First-principles data

PET-OMAD-S (machine-learned potential) predicts that the (11-20) surface plane of rhombohedral CdS3Zn2 (R3m) (thickness t = 5.8 Å) has a specific surface energy of 0.43 J m⁻².
DFT (r2SCAN) gives a neutral Pd vacancy in rhombohedral CoPdSi4 (R-3m) (supercell size: 24 atoms) a near-Fermi-level density of states (DOS, window half-width ≈ 0.4 eV) of 0.256 states/eV per atom.